compound & space group & case & theory & median free path (heat carriers) [nm] & median speed (heat carriers) [km/s] & median lifetime (heat carriers) [ps] \\
\hline
ordered Hf0.5Ti0.5SiO4 & I-4m2 & T = 300 K & DFT-r2SCAN & 33 & 3.7 & 7.7 \\
AcHICl & R3m & T = 300 K & r2SCAN+rVV10 & 41 & 1.9 & 18 \\
lanthanum(III) tungstate (La2W3O12) & C2/c & T = 300 K & DFT-r2SCAN & 18 & 1.9 & 8.6 \\
SnMn2S4 & Cmmm & T = 300 K & DFT-r2SCAN & 27 & 2.8 & 8.1 \\
CuMgRhO4 & Imma & at 300 K & DFT-r2SCAN & 130 & 3.6 & 33 \\
VSrSeO6 & P-31c & T = 600 K & DFT-r2SCAN & 9.3 & 3.2 & 2.7 \\
BaCo2P2O8 & R-3 & T = 300 K & r2SCAN+U & 16 & 2.7 & 6.9 \\
AgLaO3 & Pbcm & T = 300 K & DFT-r2SCAN & 70 & 2.6 & 25 \\
MgCaSrSbP & Cmc21 & T = 300 K & r2SCAN+rVV10 & 40 & 2.3 & 16 \\
MgBaO2 & Cmcm & T = 300 K & DFT-r2SCAN & 21 & 2.9 & 8.0 \\
lithium orthotantalate (Li3TaO4) & P2/c & T = 300 K & DFT-r2SCAN & 27 & 3.4 & 6.9 \\
Sr3Rh2O6 & R-3c & at 300 K & DFT-r2SCAN & 23 & 3.1 & 7.2 \\